Calculated properties

We ran PET-MAD, harmonic, on a structure that the potential relaxed and DFT didn't on trigonal magnesium tantalum oxide (Mg2Ta2O5) [P-3] and found that its lowest Γ-point optical phonon frequency from a machine-learned potential (negative if imaginary) is 33 cm-1, its MLIP highest zone-center phonon frequency without the non-analytical correction is 810 cm-1, its phonon ω_min over cell-doubling q (ML potential, < 0 if imaginary) is 18 cm-1, its MLIP minimum phonon frequency ω_min (negative if imaginary, otherwise 0) is 0 cm-1, its MLIP maximum phonon frequency is 810 cm-1 and its ⟨ω_ph⟩ (ML potential) is 359 cm-1. When monoclinic gallium aluminum oxide (Ga3AlO3) [C2/m] is calculated with PET-MAD, harmonic, on a structure that the potential relaxed and DFT didn't, the lowest Γ-point optical phonon frequency from a machine-learned potential (negative if imaginary) is 15 cm-1, the MLIP highest zone-center phonon frequency without the non-analytical correction is 848 cm-1, the phonon ω_min over cell-doubling q (ML potential, < 0 if imaginary) is -27 cm-1, the MLIP minimum phonon frequency ω_min (negative if imaginary, otherwise 0) is -60 cm-1 and the MLIP maximum phonon frequency is 848 cm-1. When CaNb6Ga [Cmcm] is calculated with PET-MAD, harmonic, on a structure that the potential relaxed and DFT didn't, the lowest Γ-point optical phonon frequency from a machine-learned potential (negative if imaginary) is 2 cm-1, the MLIP highest zone-center phonon frequency without the non-analytical correction is 240 cm-1, the phonon ω_min over cell-doubling q (ML potential, < 0 if imaginary) is 1 cm-1, the MLIP minimum phonon frequency ω_min (negative if imaginary, otherwise 0) is 0 cm-1, the MLIP maximum phonon frequency is 240 cm-1 and the ⟨ω_ph⟩ (ML potential) is 130 cm-1. When Pd3InAs3 [Pm] is calculated with PET-MAD, harmonic, on a structure that the potential relaxed and DFT didn't, the lowest Γ-point optical phonon frequency from a machine-learned potential (negative if imaginary) is 11 cm-1, the MLIP highest zone-center phonon frequency without the non-analytical correction is 259 cm-1, the phonon ω_min over cell-doubling q (ML potential, < 0 if imaginary) is 6 cm-1, the MLIP minimum phonon frequency ω_min (negative if imaginary, otherwise 0) is 0 cm-1, the MLIP maximum phonon frequency is 259 cm-1 and the ⟨ω_ph⟩ (ML potential) is 152 cm-1. When monoclinic La1 S5 Si1 Y1 [P21/c] is calculated with PET-MAD, harmonic, on a structure that the potential relaxed and DFT didn't, the lowest Γ-point optical phonon frequency from a machine-learned potential (negative if imaginary) is 60 cm-1, the MLIP highest zone-center phonon frequency without the non-analytical correction is 571 cm-1, the phonon ω_min over cell-doubling q (ML potential, < 0 if imaginary) is 37 cm-1, the MLIP minimum phonon frequency ω_min (negative if imaginary, otherwise 0) is 0 cm-1, the MLIP maximum phonon frequency is 574 cm-1 and the ⟨ω_ph⟩ (ML potential) is 224 cm-1. When tetragonal platinum germanide (Pt4Ge) [I4/mmm] is calculated with PET-MAD, harmonic, on a structure that the potential relaxed and DFT didn't, the lowest Γ-point optical phonon frequency from a machine-learned potential (negative if imaginary) is 43 cm-1, the MLIP highest zone-center phonon frequency without the non-analytical correction is 259 cm-1, the phonon ω_min over cell-doubling q (ML potential, < 0 if imaginary) is 27 cm-1, the MLIP minimum phonon frequency ω_min (negative if imaginary, otherwise 0) is 0 cm-1, the MLIP maximum phonon frequency is 259 cm-1 and the ⟨ω_ph⟩ (ML potential) is 125 cm-1. We ran PET-MAD, harmonic, on a structure that the potential relaxed and DFT didn't on BiTa2S7 [P21/m] and found that its lowest Γ-point optical phonon frequency from a machine-learned potential (negative if imaginary) is 25 cm-1, its MLIP highest zone-center phonon frequency without the non-analytical correction is 557 cm-1, its phonon ω_min over cell-doubling q (ML potential, < 0 if imaginary) is 14 cm-1, its MLIP minimum phonon frequency ω_min (negative if imaginary, otherwise 0) is 0 cm-1, its MLIP maximum phonon frequency is 558 cm-1 and its ⟨ω_ph⟩ (ML potential) is 209 cm-1. We ran PET-OMat, harmonic, on a structure that the potential relaxed and DFT didn't on GdIrO3 [Cmcm] and found that its lowest Γ-point optical phonon frequency from a machine-learned potential (negative if imaginary) is 79 cm-1, its MLIP highest zone-center phonon frequency without the non-analytical correction is 618 cm-1, its phonon ω_min over cell-doubling q (ML potential, < 0 if imaginary) is 45 cm-1, its MLIP minimum phonon frequency ω_min (negative if imaginary, otherwise 0) is 0 cm-1, its MLIP maximum phonon frequency is 625 cm-1 and its ⟨ω_ph⟩ (ML potential) is 327 cm-1. When monoclinic strontium tin oxide (SrSnO) [C2/m] is calculated with PET-MAD, harmonic, on a structure that the potential relaxed and DFT didn't, the lowest Γ-point optical phonon frequency from a machine-learned potential (negative if imaginary) is 11 cm-1, the MLIP highest zone-center phonon frequency without the non-analytical correction is 423 cm-1, the phonon ω_min over cell-doubling q (ML potential, < 0 if imaginary) is 6 cm-1, the MLIP minimum phonon frequency ω_min (negative if imaginary, otherwise 0) is 0 cm-1, the MLIP maximum phonon frequency is 471 cm-1 and the ⟨ω_ph⟩ (ML potential) is 186 cm-1. We ran PET-MAD, harmonic, on a structure that the potential relaxed and DFT didn't on triclinic magnesium platinum molybdenum oxide (MgPtMoO6) [P-1] and found that its lowest Γ-point optical phonon frequency from a machine-learned potential (negative if imaginary) is 35 cm-1, its MLIP highest zone-center phonon frequency without the non-analytical correction is 892 cm-1, its phonon ω_min over cell-doubling q (ML potential, < 0 if imaginary) is 14 cm-1, its MLIP minimum phonon frequency ω_min (negative if imaginary, otherwise 0) is 0 cm-1, its MLIP maximum phonon frequency is 917 cm-1 and its ⟨ω_ph⟩ (ML potential) is 401 cm-1. We ran PET-OMat, harmonic, on a structure that the potential relaxed and DFT didn't on monoclinic iron indium hafnium oxide (FeInHf2O6) [P21/c] and found that its lowest Γ-point optical phonon frequency from a machine-learned potential (negative if imaginary) is 19 cm-1, its MLIP highest zone-center phonon frequency without the non-analytical correction is 771 cm-1, its phonon ω_min over cell-doubling q (ML potential, < 0 if imaginary) is 8 cm-1, its MLIP minimum phonon frequency ω_min (negative if imaginary, otherwise 0) is 0 cm-1, its MLIP maximum phonon frequency is 771 cm-1 and its ⟨ω_ph⟩ (ML potential) is 321 cm-1. When Hf5Nb3 [Immm] is calculated with a learned potential, harmonic, on a structure that the potential relaxed and DFT didn't, the lowest Γ-point optical phonon frequency from a machine-learned potential (negative if imaginary) is 49 cm-1, the MLIP highest zone-center phonon frequency without the non-analytical correction is 197 cm-1, the phonon ω_min over cell-doubling q (ML potential, < 0 if imaginary) is 29 cm-1, the MLIP minimum phonon frequency ω_min (negative if imaginary, otherwise 0) is 0 cm-1, the MLIP maximum phonon frequency is 197 cm-1 and the ⟨ω_ph⟩ (ML potential) is 111 cm-1. We ran PET-MAD, harmonic, on a structure that the potential relaxed and DFT didn't on W3Ni [Pbcm] and found that its lowest Γ-point optical phonon frequency from a machine-learned potential (negative if imaginary) is -23 cm-1, its MLIP highest zone-center phonon frequency without the non-analytical correction is 278 cm-1, its phonon ω_min over cell-doubling q (ML potential, < 0 if imaginary) is -23 cm-1, its MLIP minimum phonon frequency ω_min (negative if imaginary, otherwise 0) is -23 cm-1 and its MLIP maximum phonon frequency is 279 cm-1. We ran a learned potential, harmonic, on a structure that the potential relaxed and DFT didn't on trigonal B6 F6 N6 Ni1 Ti1 [P312] and found that its lowest Γ-point optical phonon frequency from a machine-learned potential (negative if imaginary) is 7 cm-1, its MLIP highest zone-center phonon frequency without the non-analytical correction is 1393 cm-1, its phonon ω_min over cell-doubling q (ML potential, < 0 if imaginary) is 3 cm-1, its MLIP minimum phonon frequency ω_min (negative if imaginary, otherwise 0) is 0 cm-1, its MLIP maximum phonon frequency is 1561 cm-1 and its ⟨ω_ph⟩ (ML potential) is 633 cm-1. When CaAg2HfO4 [Pbcn] is calculated with PET-MAD, harmonic, on a structure that the potential relaxed and DFT didn't, the lowest Γ-point optical phonon frequency from a machine-learned potential (negative if imaginary) is 26 cm-1, the MLIP highest zone-center phonon frequency without the non-analytical correction is 728 cm-1, the phonon ω_min over cell-doubling q (ML potential, < 0 if imaginary) is 16 cm-1, the MLIP minimum phonon frequency ω_min (negative if imaginary, otherwise 0) is 0 cm-1, the MLIP maximum phonon frequency is 728 cm-1 and the ⟨ω_ph⟩ (ML potential) is 294 cm-1. When trigonal yttrium magnesium oxide (Y2Mg2O5) [P-3m1] is calculated with PET-MAD, harmonic, on a structure that the potential relaxed and DFT didn't, the lowest Γ-point optical phonon frequency from a machine-learned potential (negative if imaginary) is 18 cm-1, the MLIP highest zone-center phonon frequency without the non-analytical correction is 742 cm-1, the phonon ω_min over cell-doubling q (ML potential, < 0 if imaginary) is 9 cm-1, the MLIP minimum phonon frequency ω_min (negative if imaginary, otherwise 0) is 0 cm-1, the MLIP maximum phonon frequency is 742 cm-1 and the ⟨ω_ph⟩ (ML potential) is 352 cm-1. When TbTiTaN4 [Pnma] is calculated with PET-OMat, harmonic, on a structure that the potential relaxed and DFT didn't, the lowest Γ-point optical phonon frequency from a machine-learned potential (negative if imaginary) is -34 cm-1, the MLIP highest zone-center phonon frequency without the non-analytical correction is 729 cm-1, the phonon ω_min over cell-doubling q (ML potential, < 0 if imaginary) is -40 cm-1, the MLIP minimum phonon frequency ω_min (negative if imaginary, otherwise 0) is -40 cm-1 and the MLIP maximum phonon frequency is 729 cm-1. We ran PET-OMat, harmonic, on a structure that the potential relaxed and DFT didn't on orthorhombic Ba1 N1 S4 V3 [Pmmn] and found that its lowest Γ-point optical phonon frequency from a machine-learned potential (negative if imaginary) is 45 cm-1, its MLIP highest zone-center phonon frequency without the non-analytical correction is 725 cm-1, its phonon ω_min over cell-doubling q (ML potential, < 0 if imaginary) is 30 cm-1, its MLIP minimum phonon frequency ω_min (negative if imaginary, otherwise 0) is 0 cm-1, its MLIP maximum phonon frequency is 742 cm-1 and its ⟨ω_ph⟩ (ML potential) is 239 cm-1. When monoclinic Ge1 Re1 S3 [P21/c] (element: Ge) is calculated with a learned potential, harmonic, on a structure that the potential relaxed and DFT didn't, the lowest Γ-point optical phonon frequency from a machine-learned potential (negative if imaginary) is 24 cm-1, the MLIP highest zone-center phonon frequency without the non-analytical correction is 452 cm-1, the phonon ω_min over cell-doubling q (ML potential, < 0 if imaginary) is 17 cm-1, the MLIP minimum phonon frequency ω_min (negative if imaginary, otherwise 0) is 0 cm-1, the MLIP maximum phonon frequency is 452 cm-1 and the ⟨ω_ph⟩ (ML potential) is 247 cm-1. We ran PET-OMat, harmonic, on a structure that the potential relaxed and DFT didn't on trigonal zinc nickel telluride (Zn3NiTe5) [P3] and found that its lowest Γ-point optical phonon frequency from a machine-learned potential (negative if imaginary) is 8 cm-1, its MLIP highest zone-center phonon frequency without the non-analytical correction is 239 cm-1, its phonon ω_min over cell-doubling q (ML potential, < 0 if imaginary) is 4 cm-1, its MLIP minimum phonon frequency ω_min (negative if imaginary, otherwise 0) is 0 cm-1, its MLIP maximum phonon frequency is 239 cm-1 and its ⟨ω_ph⟩ (ML potential) is 118 cm-1. We ran PET-MAD, harmonic, on a structure that the potential relaxed and DFT didn't on tetragonal barium copper selenide (Ba2CuSe3) [P4/nmm] and found that its lowest Γ-point optical phonon frequency from a machine-learned potential (negative if imaginary) is 30 cm-1, its MLIP highest zone-center phonon frequency without the non-analytical correction is 215 cm-1, its phonon ω_min over cell-doubling q (ML potential, < 0 if imaginary) is 15 cm-1, its MLIP minimum phonon frequency ω_min (negative if imaginary, otherwise 0) is 0 cm-1, its MLIP maximum phonon frequency is 215 cm-1 and its ⟨ω_ph⟩ (ML potential) is 101 cm-1. When Sc5Ge2 [Ibam] is calculated with PET-OMat, harmonic, on a structure that the potential relaxed and DFT didn't, the lowest Γ-point optical phonon frequency from a machine-learned potential (negative if imaginary) is -76 cm-1, the MLIP highest zone-center phonon frequency without the non-analytical correction is 304 cm-1, the phonon ω_min over cell-doubling q (ML potential, < 0 if imaginary) is -95 cm-1, the MLIP minimum phonon frequency ω_min (negative if imaginary, otherwise 0) is -95 cm-1 and the MLIP maximum phonon frequency is 304 cm-1. When SrTiNb2N5 [P21/m] is calculated with PET-MAD, harmonic, on a structure that the potential relaxed and DFT didn't, the lowest Γ-point optical phonon frequency from a machine-learned potential (negative if imaginary) is 31 cm-1, the MLIP highest zone-center phonon frequency without the non-analytical correction is 818 cm-1, the phonon ω_min over cell-doubling q (ML potential, < 0 if imaginary) is -53 cm-1, the MLIP minimum phonon frequency ω_min (negative if imaginary, otherwise 0) is -53 cm-1 and the MLIP maximum phonon frequency is 846 cm-1. We ran PET-MAD, harmonic, on a structure that the potential relaxed and DFT didn't on orthorhombic lead titanium oxide (Pb2TiO6) [Pbcn] and found that its lowest Γ-point optical phonon frequency from a machine-learned potential (negative if imaginary) is 54 cm-1, its MLIP highest zone-center phonon frequency without the non-analytical correction is 714 cm-1, its phonon ω_min over cell-doubling q (ML potential, < 0 if imaginary) is 31 cm-1, its MLIP minimum phonon frequency ω_min (negative if imaginary, otherwise 0) is 0 cm-1, its MLIP maximum phonon frequency is 714 cm-1 and its ⟨ω_ph⟩ (ML potential) is 330 cm-1.